DFT results

Task: estimate the r²SCAN+rVV10 result for Si-alloyed polar Pca2₁ HfO2 with Si on 6.25% of cation sites ((111) epitaxial film, -1% biaxial strain, alloy modeled by one Hf30Si2O64 SQS).
Answer: effective coordination number of Si 4.8, mean bond length of Si 1.751 Å, effective coordination number of Hf 6.4, mean bond length of Hf 2.111 Å, effective coordination number of O 3.1 and mean bond length of O 2.068 Å

Q: What does RPBE//rev-vdW-DF2 give for the reaction CCHCHCC* → CHCHC* + C2* on Al-terminated RuAl(100)?
A: The activation barrier from the adsorbed reactant is 1.04 eV.

Task: estimate the r²SCAN+rVV10 result for one HF molecule in organosilicate glass (SiCOH) with one methyl group to three Si (modelled as Si30C10O55H30) (at one cell's bottleneck, centred 1.83 Å from the nearest atom of the undisturbed glass, closest contact F to H 2.10 Å, at the transition state) (remark: the glass is a bond-switching model; the gas only turns or shifts at the saddle; a lower path may be missing).
Answer: harmonic wavenumber of the guest with the glass held still (highest mode) 3980 cm-1, harmonic wavenumber of the guest with the glass held still (2nd highest mode) 360 cm-1, harmonic wavenumber of the guest with the glass held still (3rd highest mode) 200 cm-1, harmonic wavenumber of the guest with the glass held still (4th highest mode) 130 cm-1 and harmonic wavenumber of the guest with the glass held still (5th highest mode) 70 cm-1

Q: What does r²SCAN-D4//ωB97X-D3(BJ) give for electron attachment to an isolated OAc molecule with dissociation into neutral CO2 and the CH3⁻ anion (parent molecule: the neutral radical of the acetato ligand) (remark: not checked against measurements)?
A: The thermochemical threshold energy at 0 K is -0.34 eV.

Task: estimate the r²SCAN+rVV10 result for the etch step (*Si)3SiF + HF(g) + H2O(g) → (*Si)2SiF2 + *SiH + H2O(g) (HF breaking the Si-Si back bond, with H2O as the proton's relay) on mono-H-terminated Si(111), one H per top-layer Si (simulation cell with a 1.15 nm² cross-section parallel to the surface) (remark: not checked against measurements).
Answer: co-adsorption energy of both molecules before reaction (negative if bound) -0.81 eV

Task: estimate the r²SCAN result for the C-N pair (C_O–N_O) in hafnium zirconium oxide HfZrO4 (Pc) (polar orthorhombic phase, Hf and Zr in alternate (001) planes, charge +3, on the O site with 2 Hf at 2.04 to 2.13 Å and 1 Zr at 2.17 Å and the O site with 2 Hf at 2.13 to 2.25 Å and 2 Zr at 2.13 to 2.26 Å, atom: N with 1 C at 1.31 Å, 2 Hf at 2.22 to 2.45 Å and 2 Zr at 2.27 to 2.64 Å, part of the defect).
Answer: Bader charge of N (ground state) -1.58 e

Q: What does HISS give for C substituting for O (C_O) in α-quartz SiO2 (net magnetization 1 μB (q = +1), 2 μB (q = 0), metastable geometry for q = 0) (remark: one charge is never the lowest (negative U); one vibration describes it poorly; from an extrapolated curve; such values missed their lab check)?
A: The Huang Rhys factor (charge 0, from the geometry of charge +1) is 190.

Task: estimate the HSEsol result for Sn substituting for Hf (Sn_Hf) in HfSiO4 (I41/amd) (lowest-energy configuration for each charge state) (remark: not checked against measurements).
Answer: transition level above valence band (0/-2) 5.29 eV, pressure coefficient of the transition level's height above the valence band (0/-2) 60 meV/GPa and pressure coefficient of the transition level's depth below the conduction band (0/-2) -38 meV/GPa

Task: estimate the transition-state theory on r²SCAN+rVV10 result for the reaction O-H* + HfCp2Me2 → O-Hf(C5H5)2Me* + CH4 (first ligand exchange) on hydroxylated monoclinic HfO2(-111), with 2.3 terminal OH and 2.3 bridging OH per nm² (1.31 nm² cell) (remark: this method missed its lab check on barriers).
Answer: log10 of the rate constant of crossing the barrier in s⁻¹ (from the adsorbed state, 100 °C) 8.5, log10 of the rate constant of crossing the barrier in s⁻¹ (from the adsorbed state, 200 °C) 9.4, log10 of the rate constant of crossing the barrier in s⁻¹ (from the adsorbed state, 300 °C) 10.0 and log10 of the rate constant of crossing the barrier in s⁻¹ (from the adsorbed state, 400 °C) 10.4

Q: What does ωB97M-V//r²SCAN+rVV10 give for W(NtBu)2(NMe2)2 adsorbed on hydroxylated bixbyite Y2O3(111), with 3.1 bridging OH per nm² (molecular adsorption, coverage 0.52 nm⁻²) (remark: not checked against measurements; a bond of the surface opens)?
A: The adsorption energy (negative if bound) is -2.28 eV.

Task: estimate the binary-encounter-Bethe (BEB) theory on Hartree-Fock orbitals with an ωB97M-V threshold result for gaseous SiF3(Me-amd) (name: (N,N'-dimethylacetamidinato)trifluorosilane) (remark: not checked against measurements).
Answer: total electron-impact ionization cross section at 10 eV 0.157 Å², total electron-impact ionization cross section at 12 eV 0.443 Å², total electron-impact ionization cross section at 15 eV 1.06 Å², total electron-impact ionization cross section at 20 eV 3.61 Å², total electron-impact ionization cross section at 30 eV 9.24 Å² and total electron-impact ionization cross section at 50 eV 15.0 Å²

Task: estimate the optB88-vdW//rev-vdW-DF2 result for the elementary step SiHCl3* → SiCl3* + H* on the Si termination of tetragonal MoSi2(112) at 12.1 nm⁻² O precoverage (1.24 nm² of surface per periodic cell) (remark: the same calculation in rev-vdW-DF2 missed its lab check on clean surfaces' barriers; the layer has a lower arrangement that the search missed; the surface itself rearranges; may include a further rebuilding of the surface; only an estimate, as no saddle converged; it binds differently on the clean surface).
Answer: energy of the transition state less that on the clean surface, both relative to the gas 0.24 eV

Task: estimate the PBE0-D3(BJ) result for gaseous SnH3Et.
Answer: dipole moment 0.97 D, HOMO energy -7.82 eV, calculated HOMO-LUMO gap 7.56 eV, zero-point energy 222.7 kJ/mol, standard entropy at 298 K 325 J/(mol K) and harmonic wavenumber of the strongest infrared band 1925 cm-1

Q: What does r²SCAN on HSE06 geometries give for the Cl-vacancy pair (Cl_C–V_Si) in 4H-SiC (P63mc) (4H polytype, charge 0, spin 1/2, on the hexagonal site of C and the quasi-cubic site of Si, about C1 symmetry, nucleus: C with 3 Si at 1.83 to 1.84 Å, with the most spin)?
A: The net spin on the atom (in its Voronoi cell) is 0.608 electrons.

Q: What does PW6B95-D3(BJ)//ωB97X-D3(BJ) give for an intermediate minimum on the potential energy surface for the gas-phase ligand exchange Ni(CH2CHCH2)2 + AlH3 → NiH(CH2CHCH2) + AlH2(CH2CHCH2) (spin multiplicity 1, containing both the breaking and the forming bonds) (remark: not checked against measurements)?
A: The enthalpy at 298 K relative to the separated reactants is -99.8 kJ/mol.

Q: What does ωB97M-V/C-PCM//B3LYP-D4 give for aqueous Ge–H oxidation of germanium, modeled as a Ge(GeH3)3-H cluster, with H2O2 as the oxidant (3 extra explicit waters, c(etchant) = 1 mol/L, oxidation in one step) (remark: this method missed its lab check; the change with temperature is unreliable; B3LYP-D4 and ωB97M-V disagree, so the saddle may be misplaced; probably too high, as this functional overestimates saddles with a long O-O bond; ωB97M-V's barriers for Ge and SiGe are far above those from measured etch rates)?
A: The log10 of the Eyring rate per bond in s⁻¹ (80 °C, 1 mol/L of etchant) is -12.8.

Q: What does r²SCAN give for Si-doped Σ3 (112)[1-10] symmetric tilt grain boundary of fcc Al (one Al atom replaced by solute per 0.78 nm² of GB, 2.1 Å from the boundary plane) (remark: this method missed its lab check)?
A: The segregation energy from a substitutional site in bulk Al (negative if bound) is -0.17 eV.

Q: What does r²SCAN give for a single vacancy (V_C) in C (Fd-3m) (net magnetization 0 μB (q = 0), 1 μB (q = -1), metastable geometry for q = -1) (remark: the spin is unsure; may be a broken-symmetry spin state; such energies were too low in their lab check)?
A: The vertical emission energy if radiative (electron capture at charge 0) is 2.16 eV, the vertical photoionization energy (electron release from charge -1) is 2.37 eV, the vertical emission energy if radiative (hole capture at charge -1) is 1.99 eV and the vertical photoionization energy (hole release from charge 0) is 2.19 eV.

Q: What does HISS + transition-state theory with a kT/h prefactor give for an As_2O≡Ga• centre near the interface of Al2O3 on cation-terminated In0.5Ga0.5As(001) (0.5 Å into the In0.5Ga0.5As from interface 1, the upper cation-terminated (001) face of In0.5Ga0.5As against Al2O3, total charge 0, reaction: Ga• + H2O → Ga-OH + H) (remark: one path at one site in one model; the dangling bond's spin starts on another atom; the released atom ends up bonded, not free; the reactants have a lower arrangement; not checked against measurements)?
A: The log10 of the zero-point-corrected forward rate per second (at 125 °C) is 1.4 and the log10 of the zero-point-corrected forward rate per second (at 400 °C) is 6.3.

Q: What does LDA give for an α-In2Se3-type In2S3 bilayer with AcBbA BcCaB stacking and the fourfold-coordinated cations of both layers next to the interface (site order bottom to top, uppercase = anion, symmetric double-gate doping, Tel = 300 K, fixed ions, ΔV = V_vac(top) − V_vac(bottom), each extrapolated to the midplane of the outermost atoms) (remark: the same calculation in r2SCAN+rVV10 missed its lab check)?
A: The electrostatic potential step with 3×10¹³ electrons per cm² is -3.5 mV.

Task: estimate the LAK on r²SCAN geometries result for a Ga atom (bonded to 4 O; 3.44 Å from the defect) at an O vacancy holding one H (charge +1; as H on metal; the missing O was bonded to 2 In and 2 Zn; nearest metals Zn at 1.9 Å, In at 2.1 Å, In at 2.5 Å, Zn at 3.0 Å and Ga at 3.4 Å) in amorphous InGaZnO_x (In/Ga/Zn molar ratio 1/1/2) (remark: such values missed their lab check; a learned potential made the glass).
Answer: quadrupole coupling C_Q of ⁷¹Ga 16.0 MHz

Q: What does PBEsol ΔSCF on HSE06 geometries give for an O atom (bonded to 1 H at 0.97 Å, 1 Al at 1.80 Å and 1 Zn at 2.01 Å; bonded to the added H; 0.1 Å into the amorphous InGaZn4O7 from the interface) at C on O's site with added H (charge 0; spin moment 1 μB; 1.4 Å into the amorphous InGaZn4O7 from the interface) in a stack of non-crystalline Al2O3 layer over a non-crystalline InGaZn4O7 underlayer (remark: atoms' shifts narrowly missed their lab check; one small model of the interface; includes a wider rearrangement of the stack; a lower structure may be missing)?
A: The initial-state part of the O 1s shift (relative to the mean line inside the amorphous InGaZn4O7 without the defect) is 0.98 eV and the final-state (screening) part of the O 1s shift (relative to the mean line inside the amorphous InGaZn4O7 without the defect) is 1.17 eV.

Task: estimate the r²SCAN + Boltzmann transport with a constant mean free path result for intermetallic CaAg (Cmcm) (r2SCAN-relaxed structure, a < c < b) (remark: not checked against measurements).
Answer: transverse orbital magnetoresistance Δρ/ρ (averaged over three axes, with field times mean free path at 100 T nm) 1.5 %, transverse orbital magnetoresistance Δρ/ρ (averaged over three axes, with field times mean free path at 1000 T nm) 37 %, longitudinal orbital magnetoresistance Δρ/ρ (averaged over three axes, with field times mean free path at 100 T nm) 0.62 % and longitudinal orbital magnetoresistance Δρ/ρ (averaged over three axes, with field times mean free path at 1000 T nm) 13 %

Task: estimate the harmonic transition-state theory on r²SCAN+rVV10//rev-vdW-DF2 result for cyclo[CH(O)CH2CH2CHCHCH](ads) + O(ads) → cyclo[CH(O)CH2CHCHCHCH](ads) + OH(ads) on Mo(110) (remark: the same calculation in rev-vdW-DF2 missed its lab check on barriers).
Answer: log10 of the forward rate constant in s⁻¹ (200 °C, per site at unit coverages) -1.7, log10 of the forward rate constant in s⁻¹ (300 °C, per site at unit coverages) 0.9, log10 of the forward rate constant in s⁻¹ (400 °C, per site at unit coverages) 2.7 and log10 of the backward rate constant in s⁻¹ (300 °C, per site at unit coverages) 5.1